DFT results

formula	symmetry	case	functional	remark	result
Fe4ZnGa	C2/m, monoclinic	(100) facet, 7.0 Å thick	MACE-MPA-0 (machine-learned potential)	doubtful: the cells may differ in a second way, such as a distortion that only some of them made, so their differences needn't come from the stated change	specific surface energy 1.22 J m-2
NdOI	P4/nmm, tetragonal	-	PBEsol+SOC	-	max. atomic spin moment m_s 2.830 Bohr magnetons; maximum on-site orbital magnetic moment (absolute value) 2.259 Bohr magnetons
Co2Te2ClBr	Pmm2, orthorhombic	-	r²SCAN+rVV10	-	lattice parameter a 3.563 Å; lattice parameter b 5.127 Å; lattice parameter c 7.285 Å
Ti2Ru3RhAl2	Pmm2, orthorhombic	W on the Ru site (next to 2 Al, 2 Rh, 4 Ru and 6 Ti), site fraction 1/12	WC	doubtful: it includes the strain energy of another functional's geometry	substitution energy 2.31 eV